Computed values

## Ca3SnBr8 [R-3m]
r2SCAN+rVV10 results
ΔE_hull: 11 meV/atom
cohesive energy of the solid: 3.75 eV/atom
density: 3.72 g/cm3
formation energy with SOC: -1.915 eV/atom

## NaBrF2 [P6_3/mmc]
DFT (r2SCAN) results
mean Bader basin volume V_Bader of Na: 9.0 Å3
mean Bader basin volume V_Bader of Br: 30.3 Å3
mean Bader basin volume V_Bader of F: 16.4 Å3

## CaGa8 [I4/mmm]
DFT (r2SCAN) results
width of the hyperbolic frequency range: 0.00 eV
mean ε2 over 800–2500 nm (interband only, no Drude term): 95

## YNb2Fe9 [R-3m]
DFT (r2SCAN) results
magnetic moment per atom: 1.52 μB per atom